Calculated properties

Calculations on monoclinic CoAuCu2Sn4 (P2/m) ((001) in-plane biaxial strain of -3%, no out-of-plane cell relaxation) with PBEsol yield an average DOS within approximately ±0.2 eV of the Fermi level of 0.457 states/eV per atom, a strain energy of 28.16 meV atom⁻¹ and an average in-plane stress (σxx + σyy)/2 (tensile > 0) of -8.399 GPa.
With LDA, we obtain for trigonal Co2AlPb2 (P-3m1) ((0001) in-plane biaxial strain of +2%, no out-of-plane cell relaxation) an average DOS within approximately ±0.2 eV of the Fermi level of 0.872 states/eV per atom, a strain energy of 9.267 meV atom⁻¹ and an average in-plane stress (σxx + σyy)/2 (tensile > 0) of 4.146 GPa.
With PBEsol, we obtain for trigonal Ta2TiC3 (P-3m1) (-2.25% (11-20) biaxial strain) (remark: doubtful: the average over energy may be far from the value at the Fermi level itself, and can even change the other way) an average DOS within approximately ±0.2 eV of the Fermi level of 0.317 states/eV per atom.
With PBE+D3(BJ), we obtain for SnSeTe (P63mc) (on the lattice of MoSeTe) (remark: doubtful) an average DOS within approximately ±0.2 eV of the Fermi level of 0.594 states/eV per atom.